Calculations on LiCaMgSiN3 in C2/m, No. 12 with r²SCAN, of the electrons alone, at long wavelengths yield a refractive index (RI) of 2.106 and a Δn of 0.066.

Calculations on Sc2S3 in C2/m, No. 12 with HSE06, of the electrons alone, at long wavelengths yield a refractive index (RI) of 2.534 and a Δn of 0.093.